DFT results

harmonic transition-state theory on r²SCAN+rVV10//rev-vdW-DF2 gives Ir(CO)₂* → Ir(CO)* + CO* on Ir(211) (remark: the same calculation in rev-vdW-DF2 missed its lab check on barriers) a decadic logarithm of the forward rate coefficient in s⁻¹ at 200 °C of 12.3, a decadic logarithm of the forward rate coefficient in s⁻¹ at 300 °C of 12.4, a decadic logarithm of the forward rate coefficient in s⁻¹ at 400 °C of 12.5 and a lg(k_rev/s⁻¹) at 300 °C, site-normalised, unit coverages of 8.5.
harmonic transition-state theory on r²SCAN+rVV10//rev-vdW-DF2 predicts that transfer of one H atom from adsorbed cyclo[CCHCHCHCH] to the surface, giving cyclo[CCCHCHCH]*, on the silicon-terminated (101̄2) facet of NbSi₂ (remark: the same calculation in rev-vdW-DF2 missed its lab check on barriers; the surface itself rearranges) has a decadic logarithm of the forward rate coefficient in s⁻¹ at 200 °C of 2.6, a decadic logarithm of the forward rate coefficient in s⁻¹ at 300 °C of 4.5, a decadic logarithm of the forward rate coefficient in s⁻¹ at 400 °C of 5.8 and a lg(k_rev/s⁻¹) at 300 °C, site-normalised, unit coverages of -0.7.
harmonic transition-state theory on RPBE//rev-vdW-DF2 predicts that CH₃NH₂(ads) → CH₃(ads) + NH₂(ads) on mixed-terminated (Ni/Si) NiSi(111) has a decadic logarithm of the forward rate coefficient in s⁻¹ at 200 °C of -0.8, a decadic logarithm of the forward rate coefficient in s⁻¹ at 300 °C of 2.0, a decadic logarithm of the forward rate coefficient in s⁻¹ at 400 °C of 4.0, a lg(k_rev/s⁻¹) at 300 °C, site-normalised, unit coverages of -10.2 and a log10 of the reaction probability per gas-surface collision at 300 °C of -8.0.
harmonic transition-state theory on optB88-vdW//rev-vdW-DF2 gives the decomposition of chemisorbed or physisorbed CH₃CCCCH₂ to surface-bound CH₂CCCCH₂ and H on Co/Si-terminated CoSi₂(110) (remark: the same calculation in rev-vdW-DF2 missed its lab check on barriers) a decadic logarithm of the forward rate coefficient in s⁻¹ at 200 °C of 4.5, a decadic logarithm of the forward rate coefficient in s⁻¹ at 300 °C of 5.9, a decadic logarithm of the forward rate coefficient in s⁻¹ at 400 °C of 6.9 and a lg(k_rev/s⁻¹) at 300 °C, site-normalised, unit coverages of 9.8.
harmonic transition-state theory on r²SCAN+rVV10//rev-vdW-DF2 gives CHC(CF₃)O* → CC(CF₃)O* + H* on Ru(0001) (remark: the same calculation in rev-vdW-DF2 missed its lab check on barriers) a decadic logarithm of the forward rate coefficient in s⁻¹ at 200 °C of 9.2, a decadic logarithm of the forward rate coefficient in s⁻¹ at 300 °C of 9.9, a decadic logarithm of the forward rate coefficient in s⁻¹ at 400 °C of 10.4 and a lg(k_rev/s⁻¹) at 300 °C, site-normalised, unit coverages of 7.3.
harmonic transition-state theory on r²SCAN+rVV10//rev-vdW-DF2 predicts that the reaction CH3NCH* → CH2NCH* + H* on Ru/Si-terminated CsCl-type RuSi(110) (remark: the same calculation in rev-vdW-DF2 missed its lab check on barriers) has a decadic logarithm of the forward rate coefficient in s⁻¹ at 200 °C of 0.6, a decadic logarithm of the forward rate coefficient in s⁻¹ at 300 °C of 2.5, a decadic logarithm of the forward rate coefficient in s⁻¹ at 400 °C of 3.9 and a lg(k_rev/s⁻¹) at 300 °C, site-normalised, unit coverages of 7.4.
harmonic transition-state theory on optB88-vdW//rev-vdW-DF2 gives MoO₂(C₂H₄)Br* → MoO₂Br* + C₂H₄* on Mo(110) (remark: the same calculation in rev-vdW-DF2 missed its lab check on barriers) a decadic logarithm of the forward rate coefficient in s⁻¹ at 200 °C of 8.9, a decadic logarithm of the forward rate coefficient in s⁻¹ at 300 °C of 9.7, a decadic logarithm of the forward rate coefficient in s⁻¹ at 400 °C of 10.3 and a lg(k_rev/s⁻¹) at 300 °C, site-normalised, unit coverages of 7.1.
harmonic transition-state theory on optB88-vdW//rev-vdW-DF2 gives the reaction Mo(N(CH3)2)2* + H* → Mo(N(CH3)2)* + HN(CH3)2* on Si-terminated Mo5Si3(110) (remark: the same calculation in rev-vdW-DF2 missed its lab check on barriers; the saddle is only one stage's, and another may be higher; DFT didn't follow the whole path) a 200 °C forward rate constant per site at unit coverages, log10(k/s⁻¹) of 2.7, a 300 °C forward rate constant per site at unit coverages, log10(k/s⁻¹) of 4.6, a 400 °C forward rate constant per site at unit coverages, log10(k/s⁻¹) of 6.0 and a lg(k_rev/s⁻¹) at 300 °C, site-normalised, unit coverages of 7.6.
harmonic transition-state theory on optB88-vdW//rev-vdW-DF2 predicts that the reaction Ti(CH3CH(CH3)O)3(NH2)* → Ti(CH3CH(CH3)O)3(NH)* + H* on N/Ti-terminated TiN(100) (remark: the same calculation in rev-vdW-DF2 missed its lab check on barriers) has a decadic logarithm of the forward rate coefficient in s⁻¹ at 200 °C of -1.2, a decadic logarithm of the forward rate coefficient in s⁻¹ at 300 °C of 1.3, a decadic logarithm of the forward rate coefficient in s⁻¹ at 400 °C of 3.0 and a lg(k_rev/s⁻¹) at 300 °C, site-normalised, unit coverages of 6.5.
harmonic transition-state theory on optB88-vdW//rev-vdW-DF2 predicts that the decomposition of chemisorbed or physisorbed CH₃N to surface-bound CH₃ and N on Co/Si-terminated CoSi(100) (remark: the same calculation in rev-vdW-DF2 missed its lab check on barriers) has a decadic logarithm of the forward rate coefficient in s⁻¹ at 200 °C of -3.1, a decadic logarithm of the forward rate coefficient in s⁻¹ at 300 °C of -0.3, a decadic logarithm of the forward rate coefficient in s⁻¹ at 400 °C of 1.7 and a lg(k_rev/s⁻¹) at 300 °C, site-normalised, unit coverages of 2.2.
harmonic transition-state theory on RPBE//rev-vdW-DF2 predicts that Al–CH₃CH(CH₂)CH₃ bond scission in Al(CH₃CH(CH₂)CH₃)(Me-amd)* yielding Al(Me-amd)* + CH₃CH(CH₂)CH₃* on NiAl(110) with Al/Ni termination (Me-amd: N,N'-dimethylacetamidinate) has a decadic logarithm of the forward rate coefficient in s⁻¹ at 200 °C of 5.6, a decadic logarithm of the forward rate coefficient in s⁻¹ at 300 °C of 7.0, a decadic logarithm of the forward rate coefficient in s⁻¹ at 400 °C of 8.0 and a lg(k_rev/s⁻¹) at 300 °C, site-normalised, unit coverages of 8.5.
harmonic transition-state theory on rev-vdW-DF2 gives the reaction CHCHCHCCH* → CHCHCH* + CHC* on Si-terminated MnP-type RhSi(011) (axes b < a < c) (remark: this method missed its lab check on barriers) a decadic logarithm of the forward rate coefficient in s⁻¹ at 200 °C of -0.4, a decadic logarithm of the forward rate coefficient in s⁻¹ at 300 °C of 2.1, a decadic logarithm of the forward rate coefficient in s⁻¹ at 400 °C of 3.8 and a lg(k_rev/s⁻¹) at 300 °C, site-normalised, unit coverages of 3.2.
harmonic transition-state theory on rev-vdW-DF2 gives the reaction Rh(Me-amd)* + H* → Rh* + HMe-amd* on Rh(111) (HMe-amd: N,N'-dimethylacetamidine, Me-amd: N,N'-dimethylacetamidinate) (remark: this method missed its lab check on barriers; the saddle is only one stage's, and another may be higher; DFT didn't follow the whole path) a 200 °C forward rate constant per site at unit coverages, log10(k/s⁻¹) of 7.0, a 300 °C forward rate constant per site at unit coverages, log10(k/s⁻¹) of 8.2, a 400 °C forward rate constant per site at unit coverages, log10(k/s⁻¹) of 9.0 and a lg(k_rev/s⁻¹) at 300 °C, site-normalised, unit coverages of 11.1.
harmonic transition-state theory on optB88-vdW//rev-vdW-DF2 gives the reaction Ir(CH2CHCH2)2* + H* → Ir(CH2CHCH2)* + CH3CHCH2* on Al/Ir-terminated IrAl(110) (remark: the same calculation in rev-vdW-DF2 missed its lab check on barriers; a bond is so stretched that an adsorbate may be little more than its pieces; the path may not begin at the reactant's pose) a 200 °C forward rate constant per site at unit coverages, log10(k/s⁻¹) of 3.9, a 300 °C forward rate constant per site at unit coverages, log10(k/s⁻¹) of 5.5 and a 400 °C forward rate constant per site at unit coverages, log10(k/s⁻¹) of 6.5.
harmonic transition-state theory on rev-vdW-DF2 predicts that *SiBrCl₂ → *SiBrCl + *Cl on t-MoSi₂(112) (tetragonal phase, Si-terminated) (remark: this method missed its lab check on barriers; the saddle is mainly another motion than the bond's breaking) has a decadic logarithm of the forward rate coefficient in s⁻¹ at 200 °C of 10.4, a decadic logarithm of the forward rate coefficient in s⁻¹ at 300 °C of 10.7, a decadic logarithm of the forward rate coefficient in s⁻¹ at 400 °C of 10.9 and a lg(k_rev/s⁻¹) at 300 °C, site-normalised, unit coverages of 7.5.
harmonic transition-state theory on rev-vdW-DF2 gives the reaction CHCHCHCHCCCHCH* → CHCHCCCHCH* + C₂H₂* on Si-terminated IrSi(011) (axes b < a < c) (remark: this method missed its lab check on barriers) a decadic logarithm of the forward rate coefficient in s⁻¹ at 200 °C of 0.2, a decadic logarithm of the forward rate coefficient in s⁻¹ at 300 °C of 2.5, a decadic logarithm of the forward rate coefficient in s⁻¹ at 400 °C of 4.2 and a lg(k_rev/s⁻¹) at 300 °C, site-normalised, unit coverages of 1.0.
harmonic transition-state theory on rev-vdW-DF2 predicts that the dissociation of adsorbed SiClI₂ into adsorbed SiI₂ and Cl on Si/Ti-terminated C54 TiSi₂(131) (a < b < c setting) (remark: this method missed its lab check on barriers; no saddle, and the path may rise further) has a decadic logarithm of the forward rate coefficient in s⁻¹ at 200 °C of 11.3, a decadic logarithm of the forward rate coefficient in s⁻¹ at 300 °C of 11.4, a decadic logarithm of the forward rate coefficient in s⁻¹ at 400 °C of 11.5 and a lg(k_rev/s⁻¹) at 300 °C, site-normalised, unit coverages of 8.2.
harmonic transition-state theory on RPBE//rev-vdW-DF2 gives the surface reaction CHNH* → CH* + NH* on the N termination of ε-phase TaN(101̄1) a decadic logarithm of the forward rate coefficient in s⁻¹ at 200 °C of -4.3, a decadic logarithm of the forward rate coefficient in s⁻¹ at 300 °C of -1.2, a decadic logarithm of the forward rate coefficient in s⁻¹ at 400 °C of 1.0 and a lg(k_rev/s⁻¹) at 300 °C, site-normalised, unit coverages of -10.7.
harmonic transition-state theory on RPBE//rev-vdW-DF2 predicts that the reaction Al(CH3)3* + CuI* → Al(CH3)3I* + Cu* on Al-terminated θ-CuAl2(001) (remark: only an estimate, as no saddle converged; further bonds break past the saddle) has a 200 °C forward rate constant per site at unit coverages, log10(k/s⁻¹) of 2.0, a 300 °C forward rate constant per site at unit coverages, log10(k/s⁻¹) of 3.7 and a 400 °C forward rate constant per site at unit coverages, log10(k/s⁻¹) of 4.8.
harmonic transition-state theory on RPBE//rev-vdW-DF2 predicts that the surface reaction cyclo[CH(SiI)CHCHCHCH]* → (C5H5)* + SiI* over the Si-terminated (101̄2) plane of TaSi₂ (remark: only an estimate, as no saddle converged) has a decadic logarithm of the forward rate coefficient in s⁻¹ at 200 °C of 8.6, a decadic logarithm of the forward rate coefficient in s⁻¹ at 300 °C of 9.6, a decadic logarithm of the forward rate coefficient in s⁻¹ at 400 °C of 10.2 and a lg(k_rev/s⁻¹) at 300 °C, site-normalised, unit coverages of 5.9.
harmonic transition-state theory on r²SCAN+rVV10//rev-vdW-DF2 gives CH₃CH₂CHC* → CH₃CHCHC* + H* on the Al-terminated RuAl(100) surface (remark: the same calculation in rev-vdW-DF2 missed its lab check on barriers) a decadic logarithm of the forward rate coefficient in s⁻¹ at 200 °C of 0.0, a decadic logarithm of the forward rate coefficient in s⁻¹ at 300 °C of 2.2, a decadic logarithm of the forward rate coefficient in s⁻¹ at 400 °C of 3.8 and a lg(k_rev/s⁻¹) at 300 °C, site-normalised, unit coverages of 3.0.
harmonic transition-state theory on RPBE//rev-vdW-DF2 predicts that the reaction CH2* → CH* + H* on Mo/N-terminated β-Mo2N(001) has a decadic logarithm of the forward rate coefficient in s⁻¹ at 200 °C of 12.5, a decadic logarithm of the forward rate coefficient in s⁻¹ at 300 °C of 12.5, a decadic logarithm of the forward rate coefficient in s⁻¹ at 400 °C of 12.6 and a lg(k_rev/s⁻¹) at 300 °C, site-normalised, unit coverages of 7.0.
harmonic transition-state theory on r²SCAN+rVV10//rev-vdW-DF2 gives the reaction SiH2F2* → SiHF2* + H* on Si-terminated tetragonal WSi2(112) (remark: the same calculation in rev-vdW-DF2 missed its lab check on barriers) a decadic logarithm of the forward rate coefficient in s⁻¹ at 200 °C of 8.5, a decadic logarithm of the forward rate coefficient in s⁻¹ at 300 °C of 9.0, a decadic logarithm of the forward rate coefficient in s⁻¹ at 400 °C of 9.3, a lg(k_rev/s⁻¹) at 300 °C, site-normalised, unit coverages of -1.3 and a log10 of the reaction probability per gas-surface collision at 300 °C of -4.0.
harmonic transition-state theory on rev-vdW-DF2 gives the reaction NiCp(NO)* → Ni(cyclo[CCHCHCHCH])(NO)* + H* on Ni-terminated δ-Ni2Si(100) (axes b < a < c) (remark: this method missed its lab check on barriers) a decadic logarithm of the forward rate coefficient in s⁻¹ at 200 °C of 4.0, a decadic logarithm of the forward rate coefficient in s⁻¹ at 300 °C of 5.7, a decadic logarithm of the forward rate coefficient in s⁻¹ at 400 °C of 6.9, a lg(k_rev/s⁻¹) at 300 °C, site-normalised, unit coverages of 10.9 and a log10 of the reaction probability per gas-surface collision at 300 °C of 0.0.
harmonic transition-state theory on r²SCAN+rVV10//rev-vdW-DF2 gives CH₂NH₂(ads) → CH₂NH(ads) + H(ads) on HfSi(210) (Si termination, b < c < a setting) (remark: the same calculation in rev-vdW-DF2 missed its lab check on barriers) a decadic logarithm of the forward rate coefficient in s⁻¹ at 200 °C of 2.5, a decadic logarithm of the forward rate coefficient in s⁻¹ at 300 °C of 4.3, a decadic logarithm of the forward rate coefficient in s⁻¹ at 400 °C of 5.6 and a lg(k_rev/s⁻¹) at 300 °C, site-normalised, unit coverages of 2.0.
harmonic transition-state theory on optB88-vdW//rev-vdW-DF2 predicts that Al(CH₃O)(CH₃)₂(ads) → Al(CH₃O)(CH₃)(ads) + CH₃(ads) on Al₃Ta(110) with Al termination (remark: the same calculation in rev-vdW-DF2 missed its lab check on barriers; only an estimate, as no saddle converged) has a decadic logarithm of the forward rate coefficient in s⁻¹ at 200 °C of 12.2, a decadic logarithm of the forward rate coefficient in s⁻¹ at 300 °C of 12.4, a decadic logarithm of the forward rate coefficient in s⁻¹ at 400 °C of 12.5, a lg(k_rev/s⁻¹) at 300 °C, site-normalised, unit coverages of 12.7 and a log10 of the reaction probability per gas-surface collision at 300 °C of 0.0.
harmonic transition-state theory on optB88-vdW//rev-vdW-DF2 gives the ligand-loss step Al(CH₃CH(CH₂)CH₃)I_ads → AlI_ads + CH₃CH(CH₂)CH₃_ads on the Al/Sc-terminated Al₃Sc(111) slab (remark: the same calculation in rev-vdW-DF2 missed its lab check on barriers) a decadic logarithm of the forward rate coefficient in s⁻¹ at 200 °C of -0.3, a decadic logarithm of the forward rate coefficient in s⁻¹ at 300 °C of 1.9, a decadic logarithm of the forward rate coefficient in s⁻¹ at 400 °C of 3.5 and a lg(k_rev/s⁻¹) at 300 °C, site-normalised, unit coverages of 6.5.
harmonic transition-state theory on r²SCAN+rVV10//rev-vdW-DF2 gives the surface reaction CHCHCH₂O(ads) + O(ads) → CCHCH₂O(ads) + OH(ads) on Co(0001) (remark: the same calculation in rev-vdW-DF2 missed its lab check on barriers) a 200 °C forward rate constant per site at unit coverages, log10(k/s⁻¹) of 4.4, a 300 °C forward rate constant per site at unit coverages, log10(k/s⁻¹) of 6.0, a 400 °C forward rate constant per site at unit coverages, log10(k/s⁻¹) of 7.1 and a lg(k_rev/s⁻¹) at 300 °C, site-normalised, unit coverages of 3.6.
harmonic transition-state theory on RPBE//rev-vdW-DF2 predicts that the Langmuir–Hinshelwood step cyclo[CCHCH₂CHCHCHCHCH](a) + O(a) → cyclo[CCCH₂CHCHCHCHCH](a) + OH(a) over Cu(111) has a 200 °C forward rate constant per site at unit coverages, log10(k/s⁻¹) of 6.8, a 300 °C forward rate constant per site at unit coverages, log10(k/s⁻¹) of 8.0, a 400 °C forward rate constant per site at unit coverages, log10(k/s⁻¹) of 8.8 and a lg(k_rev/s⁻¹) at 300 °C, site-normalised, unit coverages of 4.5.
harmonic transition-state theory on rev-vdW-DF2 predicts that CH₂NH* → CH₂N* + H* on the Si-terminated NiSi₂(111) surface (remark: this method missed its lab check on barriers) has a decadic logarithm of the forward rate coefficient in s⁻¹ at 200 °C of 2.8, a decadic logarithm of the forward rate coefficient in s⁻¹ at 300 °C of 4.6, a decadic logarithm of the forward rate coefficient in s⁻¹ at 400 °C of 5.8, a lg(k_rev/s⁻¹) at 300 °C, site-normalised, unit coverages of 5.2 and a log10 of the reaction probability per gas-surface collision at 300 °C of -1.0.